formula & symmetry & system & theory & remark & result \\
\hline
Sc$_{2}$FeIn & P4/mmm & - & DFT-r2SCAN & - & electronic DOS in a window of about ±0.2 eV centered on the Fermi energy 0.339 states/eV per atom; average v$_{F}$ 4.885 10⁵ m/s \\
SmRh & Pm-3m & (110) surface, 7.2 Å film & DFT-PBEsol & - & electronic DOS in a window of about ±0.2 eV centered on the Fermi energy 5.111 states/eV per atom; spin polarization around the Fermi energy 83.59 %; maximum atom-resolved spin moment 5.573 Bohr magnetons \\
LaRhPF & P4/nmm & - & DFT-r2SCAN & - & electronic DOS in a window of about ±0.2 eV centered on the Fermi energy 0.369 states/eV per atom \\
PdAu$_{3}$ & P6$_{3}$/mmc & - & r2SCAN+SOC & - & electronic DOS in a window of about ±0.2 eV centered on the Fermi energy 0.312 states/eV per atom \\
AgZn4 & I4/m & (110) surface, 13.0 Å film & DFT-r2SCAN & - & electronic DOS in a window of about ±0.2 eV centered on the Fermi energy 0.307 states/eV per atom \\
Co5Ni2 & C2/m & - & DFT-HSE06 & - & electronic DOS in a window of about ±0.2 eV centered on the Fermi energy 0.354 states/eV per atom; spin polarization around the Fermi energy -46.08 %; maximum atom-resolved spin moment 2.117 Bohr magnetons \\
Sc$_{2}$Au$_{3}$In & P-3m1 & (10-10) slab, 12.3 Å slab & mBEEF & - & electronic DOS in a window of about ±0.2 eV centered on the Fermi energy 0.503 states/eV per atom \\
ScPt$_{5}$Zn$_{4}$ & P4/mmm & (110) slab, 8.2 Å slab & HSEsol & doubtful & electronic DOS in a window of about ±0.2 eV centered on the Fermi energy 0.372 states/eV per atom \\